formula	space group	functional	result
CrNi5Sb	P4/mmm	DFT-r2SCAN	electrons per atom (filled shells, Sb 5p) 3.6; band centre from the Fermi level (filled shells, Sb 5p) -4.41 eV
GaIrMnTi	I-4m2	DFT-r2SCAN	electrons per atom (filled shells, Ga 4s) 1.2; band centre from the valence band top (filled shells, Ga 4s) -7.84 eV; electrons per atom (filled shells, Ga 4p) 2.8; band centre from the valence band top (filled shells, Ga 4p) -3.83 eV
TaFe3	Fm-3m	DFT-r2SCAN	electrons per atom (filled shells, Ta 5d) 4.1; band centre from the Fermi level (filled shells, Ta 5d) -2.87 eV; electrons per atom (filled shells, Fe 3d) 6.8; band centre from the Fermi level (filled shells, Fe 3d) -2.43 eV
MnNi3	P6_3/mmc	DFT-r2SCAN	electrons per atom (filled shells, Mn 3d) 5.7; band centre from the Fermi level (filled shells, Mn 3d) -2.60 eV; electrons per atom (filled shells, Ni 3d) 8.8; band centre from the Fermi level (filled shells, Ni 3d) -2.22 eV
CaGaPd2	R-3m	DFT-r2SCAN	electrons per atom (filled shells, Pd 4d) 9.5; band centre from the Fermi level (filled shells, Pd 4d) -3.18 eV; electrons per atom (filled shells, Ga 4s) 1.3; band centre from the Fermi level (filled shells, Ga 4s) -6.70 eV; electrons per atom (filled shells, Ga 4p) 2.4; band centre from the Fermi level (filled shells, Ga 4p) -2.94 eV
AuGe3La4	Pmm2	DFT-r2SCAN	electrons per atom (filled shells, Ge 4s) 1.4; band centre from the Fermi level (filled shells, Ge 4s) -8.21 eV; electrons per atom (filled shells, Ge 4p) 2.9; band centre from the Fermi level (filled shells, Ge 4p) -2.06 eV
Mo8V3	C2/m	DFT-r2SCAN	electrons per atom (filled shells, V 3d) 3.8; band centre from the Fermi level (filled shells, V 3d) -1.83 eV; electrons per atom (filled shells, Mo 4d) 5.2; band centre from the Fermi level (filled shells, Mo 4d) -2.61 eV
ErO2SeTm	P2_1/m	DFT-r2SCAN	electrons per atom (filled shells, Er 5d) 1.4; band centre from the valence band top (filled shells, Er 5d) -3.42 eV; electrons per atom (filled shells, Tm 5d) 1.4; band centre from the valence band top (filled shells, Tm 5d) -3.36 eV; electrons per atom (filled shells, O 2p) 4.9; band centre from the valence band top (filled shells, O 2p) -3.27 eV